IrPt3Si4 (Pm), -1.5% biaxial strain in the (001) plane | MACE-MPA-0 (machine-learned potential) | ΔE vs. the undeformed cell 6.528 meV atom⁻¹ | mean biaxial stress (tension positive) -4.738 GPa
CdAgPO4 (Cmcm), -0.5% biaxial strain in the (001) plane | PET-OMAD-S (machine-learned potential) | ΔE vs. the undeformed cell 0.302 meV atom⁻¹ | mean biaxial stress (tension positive) -0.768 GPa
HfPtSi (hafnium platinum silicide) (Pnma, no. 62), +3.6% biaxial strain in the (001) plane | GGA-PBEsol | ΔE vs. the undeformed cell 42.80 meV atom⁻¹ | mean biaxial stress (tension positive) 11.38 GPa
Ti3Nb2Cr3N8 (titanium niobium chromium nitride) (Pm, no. 6), +3.6% biaxial strain in the (010) plane, other dimensions held | SevenNet-0 (machine-learned potential) | ΔE vs. the undeformed cell 24.51 meV atom⁻¹ | mean biaxial stress (tension positive) 11.42 GPa
Ga3AlN4 (gallium aluminum nitride) (Pm, no. 6), +2% biaxial strain in the (001) plane, other dimensions held | GGA-PBEsol | ΔE vs. the undeformed cell 12.23 meV atom⁻¹ | mean biaxial stress (tension positive) 8.581 GPa
HfWC2 (hafnium tungsten carbide) (R-3m, no. 166), -2% uniaxial strain along [1-100] | MACE-MPA-0 (machine-learned potential) | ΔE vs. the undeformed cell 6.009 meV atom⁻¹ | uniaxial normal stress (compression negative) -8.593 GPa
Hf2Ti5N7 (hafnium titanium nitride) (Immm, no. 71), -3.6% biaxial strain in the (001) plane | GFN1-xTB (tight binding) | ΔE vs. the undeformed cell 30.19 meV atom⁻¹ | mean biaxial stress (tension positive) -15.77 GPa
Na4SnO4 (P-1), +1% uniaxial strain along [001] | GGA-PBE | ΔE vs. the undeformed cell 0.273 meV atom⁻¹ | uniaxial normal stress (compression negative) 0.539 GPa
Sn4S3Se (Cmmm, no. 65), +1.5% biaxial strain in the (001) plane | DFT-LDA | ΔE vs. the undeformed cell 3.866 meV atom⁻¹ | mean biaxial stress (tension positive) 1.704 GPa
intermetallic RuCoAl (Cmcm, no. 63), +2% biaxial strain in the (001) plane | SevenNet-0 (machine-learned potential) | ΔE vs. the undeformed cell 8.358 meV atom⁻¹ | mean biaxial stress (tension positive) 4.997 GPa
TiSnS3Te (P3m1, no. 156), +1% biaxial strain in the (0001) plane, other dimensions held | PBE+D3(BJ) | ΔE vs. the undeformed cell 1.647 meV atom⁻¹ | mean biaxial stress (tension positive) 1.371 GPa
zincblende GaSb (F-43m, no. 216), +1.5% uniaxial strain along [111] | PET-OMAD-S (machine-learned potential) | ΔE vs. the undeformed cell 1.631 meV atom⁻¹ | uniaxial normal stress (compression negative) 1.229 GPa
CdHgSSe (P3m1, no. 156), +1% biaxial strain in the (0001) plane | Stillinger-Weber (force field) | ΔE vs. the undeformed cell 1.786 meV atom⁻¹ | mean biaxial stress (tension positive) 1.069 GPa
WMo3Se4Te4 (P-6m2), -1% biaxial strain in the (0001) plane | rev-vdW-DF2 | ΔE vs. the undeformed cell 2.720 meV atom⁻¹ | mean biaxial stress (tension positive) -1.855 GPa
InAlN2 (Cm), -3% uniaxial strain along [100] | MACE-MPA-0+D3(BJ) (machine-learned potential) | ΔE vs. the undeformed cell 7.633 meV atom⁻¹ | uniaxial normal stress (compression negative) -6.304 GPa
orthorhombic BaTiO3, +3% biaxial strain in the (001) plane, other dimensions held | DFT-LDA | ΔE vs. the undeformed cell 25.47 meV atom⁻¹ | mean biaxial stress (tension positive) 10.51 GPa